DFT results

[LAK on r²SCAN geometries] amorphous InGaZnO4 quenched at 270 K/ps, In atom (neighbours O at 2.02, 2.07, 2.09, 2.25, 2.31 and 2.52 Å; nearest metal Ga at 3.00 Å; 4.8 Å from the defect) at an O vacancy holding one H (charge 0; as H on metal; the missing O was bonded to 1 In, 1 Ga and 2 Zn; nearest metals Ga at 1.9 Å, Zn at 2.4 Å, Zn at 2.5 Å, In at 2.9 Å and Ga at 3.4 Å) (remark: a learned potential made the glass; this form is never the stable one in HSE06): Ns↑ − Ns↓ in the atom's PAW sphere = -0.001 electrons, np↑ − np↓ within the atomic PAW sphere = -0.002 electrons, spin-up minus spin-down d occupation in the atom's PAW sphere = -0.001 electrons
[DFT-r2SCAN] charge-compensated Ga-doped tetragonal Hf0.5Zr0.5O2 (P42/nmc) with Ga on 18.8% of cation sites and vacancies on 4.69% of O sites, σ = 0, single SQS configuration, Hf13Zr13Ga6O61 (remark: the same calculation in r2SCAN+rVV10 missed its lab check; the tetragonal cell is distorted, and is tetragonal only on average): relative energy with respect to the ferroelectric Pca2_1 phase = -56.4 meV per formula unit
[PBE0-D3(BJ)//ωB97X-D3(BJ)] the gas-phase dissociation BF2(NH2) → BF(NH2) + F (remark: not checked against measurements): dissociation energy at 0 K = 7.10 eV
[DFT-PBEsol] cobalt disilicide (CoSi2) (#225), randomly placed C atoms on Si sites, 12.1 defects per 100 lattice sites, i.e. 18% of the Si sublattice (remark: the lattice partly rebuilt itself on relaxing; not fully relaxed): Fermi-level DOS per atom = 0.30 states/(eV atom)